H-terminated Si(001)-(2×1), band of the Ge-H stretch of GeH bonded to two Si (one mode per cell) at the reacting site after the step H* + H* → H2(g) (with both atoms from the first of two neighbouring top atoms that aren't dimerised (SiH-H and GeH-H); each site atom also has an outer H), cell area 2.4 nm²
functional: rev-vdW-DF2
remark: the product may have lower forms
mean length of the stretching bonds: 1.557 Å

hydroxylated α-cristobalite SiO₂(101) (single silanols, 4.9 OH/nm²), band of the Hf-O stretch of OH bonded to Hf (mixed with the bend of OH bonded to Hf; the 2nd highest in wavenumber of 3 such; one mode per cell) at the reacting site before the step Hf-O-H* + HfCl4 → Hf-O-HfCl3* + HCl (earlier: HfCl4 binds at O-H and loses Cl as HCl, then H2O replaces the grafted group's Cl with OH, releasing HCl (three times)), cell area 1.6 nm²
functional: rev-vdW-DF2
mean length of the stretching bonds: 1.995 Å

NH₂/NH-terminated β-Si₃N₄(0001) (6.0 NH₂ nm⁻², 6.0 NH nm⁻²), band of the symmetric N-H stretch of NH2 bonded to Si (one mode per cell) at the reacting site after the step Mo(CO)6 → Mo(CO)5* + CO, cell area 1.5 nm²
functional: GGA-PBEsol
remark: the product may have lower forms
mean length of the stretching bonds: 1.024 Å